DFT results

| crystal | system | method | remark | binding energy (positive if bound) relative to a free H atom and a free F atom (charge +2 before and after) [eV] | binding energy (positive if bound) relative to a free H atom and a free F atom (Fermi level at mid-gap of GaN) [eV] |
|---|---|---|---|---|---|
| an N vacancy with added H and F near the interface of Al2O3 on GaN(0001) | 1.5 Å into the GaN from interface 1, the Ga face, (0001), of GaN against Al2O3 | HISS | one site in one model; the defect moves or rebonds away from this site; includes a wider rearrangement of the stack; its depth differs with its charge; not checked against measurements | 6.31 | 6.40 |